Computed values

According to DFT-LDA, hexagonal ZrO (face: (1 0 1)) has a surface energy of the most stable (101) termination of 1.92 J/m2 and a WF of the (101) termination with the lowest surface energy of 3.44 eV.
At the r2SCAN meta-GGA level, Ga1 La1 Pd2 (space group Pnma) (face: (1 0 1)) shows a surface energy of the most stable (101) termination of 0.98 J/m2.
At the r2SCAN meta-GGA level, Cu3 In5 La2 (space group Ibam) (face: (1 0 1)) shows a surface energy of the most stable (101) termination of 0.88 J/m2.